Relaxed structures from a DFT study of Sc on Si's site at the C core of the Lomer edge dislocation in SiC (F-43m)

They can include metastable forms and reference structures, such as a clean host or a free molecule. Learned potentials proposed many of the starting structures, and made any amorphous part.

The defect in the dipole's cell (C280ScSi279, charge -1), relaxed in r2SCAN:
560
Lattice="15.3561 -15.482 -1.5404 15.3562 15.482 1.5401 0 0 12.3218" pbc="T T T"
Si 15.31 -13.83 0
C 13.91 -12.666 0
C 16.967 -12.74 0
Si 15.747 -9.402 0
Si 18.822 -9.443 0
Si 12.742 -9.322 0
Si 9.734 -9.209 0
C 20.431 -8.352 0
C 14.277 -8.262 0
C 17.313 -8.301 0
C 8.19 -8.196 0
C 11.273 -8.208 0
Si 6.653 -5.164 0
Si 9.728 -5.161 0
Si 12.734 -5.069 0
Si 15.731 -4.988 0
Si 18.82 -4.947 0
Si 21.966 -4.878 0
Si 25.121 -4.88 0
C 8.188 -4.176 0
C 5.18 -4.064 -0.001
C 11.195 -4.053 0
C 14.164 -3.902 0
C 17.215 -3.856 0
C 20.341 -3.786 0
C 26.748 -3.794 0
C 23.545 -3.692 0
Si 7.035 -1.04 0
Si 9.334 -1.033 0
Si 4.178 -0.69 0.003
Si 12.197 -0.673 0
Si 1.124 -0.593 0.003
Si 15.249 -0.58 0
Si 18.355 -0.512 0
Si 28.728 -0.522 0.002
Si 21.553 -0.36 0
Si 25.535 -0.367 0.002
C 15.063 -14.923 1.536
Si 14.072 -11.576 1.538
Si 17.117 -11.641 1.535
C 18.757 -10.563 1.54
C 15.663 -10.495 1.512
C 12.678 -10.378 1.541
Si 8.191 -7.184 1.541
Si 11.276 -7.187 1.541
Si 14.286 -7.196 1.543
Si 17.322 -7.194 1.545
Si 20.432 -7.202 1.541
Si 23.542 -7.207 1.54
C 6.643 -6.178 1.54
C 9.736 -6.175 1.54
C 12.776 -6.113 1.539
C 15.787 -6.078 1.54
C 18.868 -6.069 1.539
C 21.989 -6.033 1.54
Si 8.188 -3.173 1.54
Si 5.254 -3.025 1.54
Si 11.122 -3.01 1.538
Si 14.041 -2.819 1.54
Si 17.097 -2.755 1.539
Si 20.262 -2.659 1.537
Si 26.83 -2.669 1.54
Si 23.548 -2.536 1.539
C 6.77 -2.05 1.54
C 9.601 -2.042 1.538
C 3.933 -1.773 1.54
C 12.444 -1.753 1.539
C 15.464 -1.665 1.539
C 18.56 -1.607 1.539
C 28.526 -1.621 1.54
C 21.776 -1.474 1.538
C 25.312 -1.486 1.54
Si 6.228 1.433 1.54
Si 10.138 1.438 1.541
Si 3.044 1.586 1.54
Si 13.326 1.6 1.541
Si 16.417 1.663 1.541
Si 27.644 1.749 1.54
Si 19.439 1.76 1.54
Si 22.255 2.088 1.54
Si 24.832 2.084 1.54
C 8.188 2.41 1.54
C 4.777 2.652 1.54
C 11.594 2.658 1.54
C 14.762 2.759 1.541
C 17.815 2.831 1.54
C 20.7 3.05 1.54
C 26.385 3.044 1.54
C 23.544 3.323 1.54
Si 6.618 5.946 1.54
Si 9.751 5.946 1.54
Si 12.902 6.04 1.54
Si 15.984 6.084 1.54
Si 18.995 6.162 1.54
Si 22.005 6.274 1.54
C 8.187 7.112 1.54
C 11.299 7.129 1.54
C 14.417 7.176 1.54
C 17.455 7.216 1.54
C 20.462 7.274 1.54
Si 18.998 10.406 1.54
Si 12.91 10.532 1.54
Si 16 10.49 1.54
C 14.517 11.617 1.54
C 17.568 11.569 1.539
Si 15.306 -13.833 3.073
C 16.981 -12.764 3.056
C 13.886 -12.692 3.061
Si 15.733 -9.422 3.06
Si 18.818 -9.44 3.084
Si 12.741 -9.322 3.085
Si 9.733 -9.208 3.082
C 14.274 -8.262 3.079
C 17.308 -8.303 3.086
C 20.432 -8.35 3.081
C 8.189 -8.196 3.081
C 11.271 -8.207 3.081
Si 6.652 -5.164 3.081
Si 9.727 -5.159 3.08
Si 12.729 -5.061 3.075
Si 15.734 -4.987 3.082
Si 18.835 -4.93 3.071
Si 21.971 -4.874 3.079
Si 25.123 -4.879 3.08
C 8.187 -4.175 3.08
C 5.18 -4.064 3.081
C 11.191 -4.048 3.075
C 14.164 -3.9 3.078
C 17.218 -3.852 3.077
C 20.351 -3.774 3.072
C 26.749 -3.793 3.08
C 23.548 -3.69 3.079
Si 7.037 -1.041 3.08
Si 9.335 -1.036 3.08
Si 4.179 -0.69 3.078
Si 12.197 -0.675 3.08
Si 1.125 -0.593 3.078
Si 15.25 -0.582 3.081
Si 18.356 -0.514 3.08
Si 28.728 -0.523 3.078
Si 21.552 -0.362 3.079
Si 25.535 -0.368 3.078
C 5.895 0.373 3.08
C 10.476 0.38 3.08
C 2.802 0.494 3.074
C 13.575 0.518 3.08
C 16.664 0.578 3.08
C 19.761 0.675 3.08
C 27.312 0.656 3.076
C 22.723 1.07 3.08
C 24.359 1.066 3.08
Si 8.184 3.578 3.081
Si 4.901 3.761 3.081
Si 11.466 3.762 3.081
Si 14.608 3.851 3.081
Si 17.658 3.918 3.081
Si 20.61 4.101 3.081
Si 26.481 4.096 3.082
Si 23.546 4.287 3.081
C 6.595 4.783 3.081
C 9.778 4.785 3.081
C 12.971 4.922 3.081
C 16.067 4.993 3.081
C 19.054 5.108 3.081
C 22.014 5.269 3.081
C 25.075 5.268 3.081
Si 11.296 8.278 3.081
Si 14.406 8.288 3.081
Si 17.445 8.284 3.081
Si 20.461 8.294 3.08
C 9.743 9.446 3.08
C 12.865 9.405 3.08
C 15.944 9.397 3.08
C 18.955 9.361 3.08
Si 14.635 12.718 3.08
Si 17.692 12.652 3.08
C 16.267 13.799 3.08
C 15.621 -10.626 4.442
C 15.063 -14.915 4.62
Si 17.103 -11.661 4.588
Si 14.06 -11.59 4.591
C 18.75 -10.555 4.624
C 12.671 -10.381 4.62
Si 8.19 -7.184 4.621
Si 11.275 -7.184 4.623
Si 14.277 -7.185 4.625
Si 17.365 -7.159 4.622
Si 20.446 -7.193 4.62
Si 23.55 -7.205 4.621
C 6.641 -6.177 4.621
C 9.733 -6.173 4.62
C 12.767 -6.095 4.606
C 15.794 -6.074 4.619
C 18.899 -6.032 4.597
C 22.001 -6.028 4.619
Si 8.188 -3.174 4.621
Si 5.252 -3.021 4.621
Si 11.123 -3.013 4.62
Si 14.041 -2.821 4.621
Si 17.099 -2.758 4.62
Si 20.263 -2.66 4.619
Si 26.832 -2.667 4.621
Si 23.549 -2.535 4.62
C 6.77 -2.049 4.621
C 9.602 -2.045 4.621
C 3.93 -1.766 4.622
C 12.444 -1.755 4.62
C 15.465 -1.667 4.62
C 18.561 -1.608 4.62
C 28.527 -1.617 4.62
C 21.776 -1.475 4.62
C 25.316 -1.482 4.62
Si 6.229 1.434 4.621
Si 10.138 1.438 4.621
Si 3.052 1.577 4.61
Si 13.326 1.599 4.621
Si 16.417 1.662 4.621
Si 27.636 1.742 4.611
Si 19.438 1.759 4.621
Si 22.253 2.086 4.62
Si 24.829 2.084 4.62
C 8.19 2.409 4.621
C 4.779 2.653 4.621
C 11.595 2.657 4.621
C 14.762 2.758 4.621
C 17.815 2.83 4.621
C 20.699 3.049 4.62
C 26.381 3.041 4.62
C 23.54 3.321 4.62
Si 6.618 5.947 4.622
Si 9.752 5.946 4.621
Si 12.903 6.039 4.621
Si 15.984 6.084 4.621
Si 18.995 6.162 4.621
Si 22.005 6.274 4.621
C 8.188 7.112 4.621
C 11.3 7.129 4.621
C 14.418 7.177 4.621
C 17.455 7.216 4.621
C 20.462 7.274 4.621
Si 18.998 10.406 4.621
Si 12.912 10.532 4.621
Si 16 10.49 4.621
C 14.517 11.617 4.621
C 17.568 11.569 4.622
Si 15.305 -13.822 6.161
C 13.904 -12.664 6.161
C 16.958 -12.731 6.161
Sc 15.831 -9.426 6.161
Si 18.864 -9.403 6.161
Si 12.734 -9.311 6.161
Si 9.722 -9.208 6.161
C 20.486 -8.347 6.161
C 8.18 -8.196 6.161
C 11.248 -8.208 6.161
C 14.162 -8.17 6.161
C 17.525 -8.141 6.161
Si 6.651 -5.163 6.161
Si 9.727 -5.16 6.161
Si 12.733 -5.07 6.161
Si 15.736 -4.99 6.161
Si 18.834 -4.937 6.161
Si 21.974 -4.874 6.161
Si 25.125 -4.878 6.161
C 8.187 -4.175 6.161
C 5.179 -4.062 6.161
C 11.194 -4.053 6.161
C 14.165 -3.902 6.161
C 17.22 -3.854 6.161
C 20.351 -3.778 6.161
C 26.751 -3.792 6.161
C 23.55 -3.689 6.161
Si 7.036 -1.039 6.161
Si 9.335 -1.037 6.161
Si 4.175 -0.682 6.162
Si 12.197 -0.676 6.161
Si 1.123 -0.586 6.161
Si 15.25 -0.583 6.161
Si 18.356 -0.515 6.161
Si 28.73 -0.517 6.16
Si 21.553 -0.363 6.161
Si 25.538 -0.365 6.161
C 5.894 0.375 6.161
C 10.476 0.38 6.161
C 2.798 0.507 6.161
C 13.575 0.517 6.161
C 16.664 0.578 6.161
C 19.761 0.675 6.161
C 27.317 0.663 6.16
C 22.723 1.07 6.161
C 24.359 1.066 6.161
Si 8.185 3.578 6.161
Si 4.896 3.765 6.163
Si 11.467 3.762 6.161
Si 14.608 3.85 6.161
Si 17.657 3.918 6.161
Si 20.609 4.1 6.161
Si 26.478 4.097 6.161
Si 23.543 4.286 6.161
C 6.598 4.783 6.162
C 9.781 4.784 6.161
C 12.972 4.921 6.161
C 16.067 4.992 6.161
C 19.053 5.108 6.161
C 22.012 5.269 6.161
C 25.07 5.266 6.161
Si 11.299 8.279 6.161
Si 14.407 8.288 6.161
Si 17.445 8.284 6.161
Si 20.461 8.294 6.161
C 9.749 9.448 6.161
C 12.867 9.406 6.161
C 15.945 9.397 6.161
C 18.954 9.361 6.161
Si 14.635 12.721 6.161
Si 17.691 12.656 6.161
C 16.267 13.805 6.161
C 15.063 -14.915 7.702
Si 17.103 -11.661 7.734
Si 14.06 -11.59 7.73
C 18.75 -10.555 7.698
C 12.671 -10.381 7.702
Si 8.19 -7.183 7.701
Si 11.275 -7.184 7.699
Si 14.277 -7.185 7.697
Si 17.365 -7.159 7.699
Si 20.446 -7.193 7.702
Si 23.55 -7.205 7.701
C 6.641 -6.177 7.702
C 9.733 -6.173 7.702
C 12.767 -6.095 7.716
C 15.794 -6.074 7.703
C 18.899 -6.032 7.725
C 22.001 -6.028 7.703
Si 8.188 -3.173 7.701
Si 5.251 -3.02 7.701
Si 11.123 -3.013 7.702
Si 14.041 -2.821 7.701
Si 17.099 -2.758 7.702
Si 20.263 -2.66 7.703
Si 26.833 -2.666 7.701
Si 23.55 -2.535 7.702
C 6.77 -2.049 7.701
C 9.601 -2.044 7.702
C 3.93 -1.765 7.701
C 12.444 -1.755 7.701
C 15.465 -1.667 7.701
C 18.561 -1.608 7.702
C 28.528 -1.616 7.701
C 21.776 -1.475 7.702
C 25.316 -1.482 7.701
Si 6.226 1.436 7.701
Si 10.137 1.438 7.701
Si 3.039 1.597 7.701
Si 13.326 1.599 7.701
Si 16.417 1.662 7.701
Si 19.438 1.758 7.701
Si 27.646 1.754 7.701
Si 22.253 2.086 7.701
Si 24.83 2.084 7.701
C 8.189 2.41 7.701
C 4.774 2.655 7.701
C 11.595 2.657 7.701
C 14.762 2.758 7.701
C 17.814 2.83 7.701
C 20.699 3.049 7.701
C 26.381 3.043 7.701
C 23.541 3.321 7.701
Si 9.761 5.948 7.701
Si 6.642 5.951 7.701
Si 12.906 6.04 7.701
Si 15.985 6.084 7.701
Si 18.994 6.162 7.701
Si 22 6.274 7.701
C 8.208 7.113 7.701
C 11.307 7.129 7.701
C 14.42 7.177 7.701
C 17.455 7.216 7.701
C 20.459 7.274 7.701
Si 18.998 10.407 7.702
Si 12.913 10.533 7.701
Si 16 10.491 7.701
C 14.518 11.619 7.701
C 17.568 11.571 7.702
C 15.621 -10.626 7.88
Si 15.305 -13.833 9.249
Si 18.818 -9.44 9.238
Si 12.741 -9.322 9.237
Si 9.733 -9.209 9.24
C 14.274 -8.263 9.243
C 17.308 -8.303 9.236
C 20.432 -8.35 9.241
C 8.189 -8.196 9.241
C 11.271 -8.207 9.241
Si 6.651 -5.163 9.242
Si 9.727 -5.159 9.242
Si 12.729 -5.061 9.247
Si 15.734 -4.987 9.24
Si 21.971 -4.873 9.243
Si 25.124 -4.878 9.242
C 8.187 -4.175 9.242
C 5.179 -4.062 9.241
C 11.191 -4.048 9.247
C 14.164 -3.9 9.244
C 17.218 -3.852 9.245
C 20.351 -3.774 9.25
C 26.75 -3.792 9.241
C 23.549 -3.689 9.242
Si 7.035 -1.039 9.241
Si 9.335 -1.036 9.242
Si 4.175 -0.682 9.241
Si 12.197 -0.675 9.241
Si 1.123 -0.586 9.242
Si 15.25 -0.582 9.241
Si 18.356 -0.514 9.242
Si 28.73 -0.517 9.242
Si 21.552 -0.362 9.242
Si 25.538 -0.365 9.242
C 5.894 0.375 9.241
C 10.476 0.38 9.242
C 2.797 0.507 9.242
C 13.575 0.518 9.241
C 16.664 0.578 9.242
C 19.761 0.675 9.242
C 27.317 0.663 9.242
C 22.723 1.07 9.242
C 24.359 1.066 9.242
Si 8.185 3.579 9.242
Si 4.896 3.765 9.24
Si 11.467 3.762 9.242
Si 14.608 3.85 9.241
Si 17.657 3.918 9.241
Si 20.609 4.1 9.241
Si 26.478 4.097 9.241
Si 23.543 4.286 9.241
C 6.598 4.783 9.241
C 9.781 4.784 9.241
C 12.972 4.921 9.241
C 16.067 4.992 9.241
C 19.053 5.108 9.241
C 22.012 5.269 9.241
C 25.07 5.266 9.241
Si 11.3 8.279 9.241
Si 14.407 8.288 9.241
Si 17.445 8.285 9.241
Si 20.46 8.294 9.241
C 9.749 9.448 9.242
C 12.867 9.406 9.242
C 15.945 9.397 9.242
C 18.954 9.361 9.241
Si 14.635 12.722 9.241
Si 17.69 12.657 9.242
C 16.267 13.806 9.242
C 16.981 -12.763 9.266
C 13.886 -12.692 9.26
Si 15.733 -9.422 9.262
Si 18.835 -4.93 9.25
C 15.063 -14.923 10.786
Si 14.072 -11.576 10.784
Si 17.117 -11.641 10.787
C 18.757 -10.563 10.782
C 15.663 -10.495 10.81
C 12.678 -10.378 10.781
Si 8.192 -7.184 10.781
Si 11.276 -7.187 10.78
Si 14.286 -7.196 10.779
Si 17.322 -7.194 10.777
Si 20.432 -7.202 10.781
Si 23.542 -7.207 10.781
C 6.643 -6.179 10.781
C 9.736 -6.175 10.782
C 12.776 -6.113 10.783
C 15.787 -6.078 10.782
C 18.868 -6.069 10.782
C 21.989 -6.033 10.781
Si 8.188 -3.173 10.782
Si 5.252 -3.021 10.781
Si 11.121 -3.01 10.784
Si 14.041 -2.818 10.782
Si 17.097 -2.755 10.783
Si 20.262 -2.658 10.785
Si 26.832 -2.667 10.782
Si 23.548 -2.535 10.782
C 6.77 -2.049 10.782
C 9.6 -2.042 10.783
C 3.93 -1.766 10.781
C 12.444 -1.753 10.783
C 15.464 -1.665 10.783
C 18.56 -1.607 10.783
C 28.527 -1.617 10.782
C 21.776 -1.474 10.784
C 25.315 -1.482 10.782
Si 6.229 1.435 10.781
Si 10.138 1.439 10.782
Si 3.051 1.577 10.792
Si 13.326 1.6 10.781
Si 16.417 1.663 10.782
Si 27.637 1.742 10.791
Si 19.438 1.759 10.782
Si 22.253 2.087 10.782
Si 24.829 2.084 10.782
C 8.19 2.41 10.782
C 4.778 2.653 10.782
C 11.595 2.657 10.782
C 14.762 2.759 10.782
C 17.815 2.831 10.782
C 20.699 3.049 10.782
C 26.381 3.041 10.782
C 23.541 3.322 10.782
Si 6.618 5.947 10.78
Si 9.752 5.946 10.781
Si 12.903 6.039 10.782
Si 15.984 6.084 10.782
Si 18.995 6.162 10.781
Si 22.005 6.274 10.781
C 8.188 7.112 10.781
C 11.3 7.129 10.782
C 14.418 7.176 10.782
C 17.455 7.216 10.781
C 20.462 7.273 10.781
Si 18.998 10.407 10.781
Si 12.912 10.533 10.782
Si 16 10.491 10.782
C 14.517 11.619 10.782
C 17.568 11.571 10.781
C 5.894 0.374 12.322
C 10.476 0.381 12.322
C 2.802 0.494 12.329
C 13.575 0.519 12.322
C 16.664 0.58 12.322
C 19.761 0.676 12.322
C 27.312 0.656 12.326
C 22.724 1.072 12.322
C 24.359 1.066 12.322
Si 8.184 3.578 12.322
Si 4.901 3.761 12.321
Si 11.466 3.763 12.322
Si 14.607 3.851 12.322
Si 17.658 3.918 12.322
Si 20.61 4.101 12.322
Si 26.481 4.096 12.32
Si 23.546 4.287 12.322
C 6.595 4.783 12.322
C 9.778 4.785 12.322
C 12.971 4.922 12.322
C 16.067 4.993 12.322
C 19.054 5.108 12.322
C 22.014 5.269 12.322
C 25.076 5.268 12.321
Si 11.296 8.278 12.322
Si 14.406 8.288 12.322
Si 17.445 8.284 12.322
Si 20.461 8.294 12.322
C 9.743 9.446 12.322
C 12.865 9.405 12.322
C 15.944 9.397 12.321
C 18.955 9.36 12.321
Si 14.635 12.721 12.322
Si 17.691 12.656 12.321
C 16.267 13.804 12.322
